Computed values

hexagonal CsMo<sub>3</sub>S<sub>3</sub> (P6<sub>3</sub>/m) was studied in optB86b-vdW, where its net moment equals 0.00 μB/atom. Within r2SCAN meta-GGA, cubic Ni<sub>3</sub>InN (Pm-3m) is found to have a net moment of 0.00 μB/atom. tetragonal yttrium tritelluride (I4<sub>1</sub>/amd) was studied in r2SCAN+rVV10, where its net moment equals 0.00 μB/atom. monoclinic Cs<sub>2</sub>HgGeTe<sub>4</sub> (C2/c) was studied in r2SCAN+rVV10, where its net moment equals 0.00 μB/atom. HfTi2TaN4 (C2/m) was studied in r2SCAN meta-GGA, where its net moment equals 0.00 μB/atom. CoNiBe2 (P4/mmm) was studied in r2SCAN+rVV10, where its net moment equals 0.00 μB/atom. Within r2SCAN+rVV10, trigonal KPrSnTeSe<sub>2</sub> (P3m1) (remark: 4f moments left out) is found to have a net moment of 0.00 μB/atom. Within r2SCAN meta-GGA, rhombohedral Si<sub>6</sub>BAs (R3m) is found to have a net moment of 0.00 μB/atom. Within r2SCAN meta-GGA, Zr6RuOs2 (I4/mcm) is found to have a net moment of 0.00 μB/atom. Within r2SCAN meta-GGA, orthorhombic In<sub>2</sub>Al<sub>2</sub>Bi<sub>3</sub>As (Cmm2) is found to have a net moment of 0.00 μB/atom. Within r2SCAN meta-GGA, ZnPo (F-43m) is found to have a net moment of 0.00 μB/atom. monoclinic gallium orthovanadate (C2/m) was studied in r2SCANh, where its net moment equals 0.00 μB/atom. rhombohedral CaHf<sub>6</sub>TiCo<sub>6</sub>PtSb<sub>7</sub>As (R3m) was studied in r2SCAN meta-GGA, where its net moment equals 0.00 μB/atom. tetragonal Hf<sub>2</sub>Ni<sub>2</sub>GaSb (I-42d) was studied in r2SCAN meta-GGA, where its net moment equals 0.00 μB/atom. Pd2Pt (P-3m1) was studied in optB86b-vdW, where its net moment equals 0.00 μB/atom. orthorhombic V<sub>5</sub>B<sub>2</sub>S<sub>2</sub> (Cmce) was studied in DFT (PBEsol), where its net moment equals 0.00 μB/atom. Na4NbO4 (I4/mmm) was studied in r2SCAN meta-GGA, where its net moment equals 0.00 μB/atom. Within r2SCAN meta-GGA, monoclinic Ca<sub>2</sub>InGa<sub>2</sub>Si<sub>3</sub>O<sub>12</sub>F (P2<sub>1</sub>/m) is found to have a net moment of 0.00 μB/atom. tetragonal Ga<sub>4</sub>SiSe<sub>4</sub> (I-4) was studied in HSE06 hybrid DFT, where its net moment equals 0.00 μB/atom. tetragonal Na<sub>2</sub>CuAsS<sub>4</sub> (I-4) was studied in r2SCAN+rVV10, where its net moment equals 0.00 μB/atom. tetragonal LaSm<sub>3</sub>O<sub>4</sub>Te<sub>2</sub> (P4mm) was studied in HSE06 hybrid DFT (remark: 4f moments left out), where its net moment equals 0.00 μB/atom. Within r2SCAN meta-GGA, monoclinic AgNiCoO<sub>4</sub> (P2/c) is found to have a net moment of 0.00 μB/atom. Within r2SCAN meta-GGA, Nb3N4 (Pm-3m) is found to have a net moment of 0.00 μB/atom. Within HSE06 hybrid DFT, tetragonal ZnBeS<sub>2</sub> (P-4m2) is found to have a net moment of 0.00 μB/atom.